First-principles data

With SevenNet-0 (machine-learned potential), we obtain for La2ZnCd2Ga2 [Cm, monoclinic] a volume of 23.9 Å³/atom.
With HSE06 hybrid DFT, we obtain for N_i[0] in Ca2MnPt4Ga3 [P-4m2, tetragonal] (calculated in a cell of 30 atoms) a density of states within about 0.4 eV of the Fermi level of 0.298 states/eV per atom, a spin polarisation near the Fermi level of 6.35 % and a net spin moment of the cell of 12.95 μB.
With DFT (PBEsol), we obtain for Y5ScAl4(110) surface [P4/mmm, tetragonal] (5.0 Å thick film) a work function of 3.08 eV.
With DFT (PBEsol), we obtain for Fe3Ga2Si4 [Cmcm, orthorhombic] a formation energy of -0.44 eV/atom.
Calculations on YCuSe2(11-20) surface [P3m1, trigonal] (8.1 Å thick film) with N12-SX yield an ionization potential of 5.15 eV.
With PET-OMat-S (machine-learned potential), we obtain for BaSr2Fe3O9 [P-3m1, trigonal] a bulk modulus of 122 GPa.
Calculations on Ga_Ge in Li2BaGeO4 [I-42m, tetragonal] (12.5% Ga doping) with r2SCAN meta-GGA yield a computed widest gap near the Fermi level of 4.390 eV and a computed gap between filled and empty levels of 0.000 eV.
Calculations on ordered Hg0.75Zn0.25Te(11-20) surface [R3m, rhombohedral] (6.8 Å thick film) with r2SCAN meta-GGA yield a mean distance to the nearest neighbour of 2.724 Å, a distance between the film's outermost nuclei of 5.083 Å and a shortest distance between two atoms of 2.594 Å.
Calculations on W_Mo[0] in Sn2WMo2S10 [P1, triclinic] (30-atom supercell, referenced to the pure elements) with rVV10 yield a formation energy of 0.16 eV.
With HSE12s, we obtain for Ru2NiCuAl4(100) surface [I4mm, tetragonal] (6.0 Å thick film) a computed band gap of 0.00 eV.
With r2SCAN+SOC, we obtain for YCu2Ga2 [P4/nmm, tetragonal] a density of states within about 0.4 eV of the Fermi level of 0.432 states/eV per atom.
Calculations on Sb_Te (next to 3 Cd and 1 Zn) in ordered Cd0.75Zn0.25Se0.25Te0.75 [Pmm2, orthorhombic] (sublattice concentration 1/12) with HSE06 hybrid DFT yield a computed widest gap near the Fermi level of 1.202 eV and a computed gap between filled and empty levels of 0.000 eV.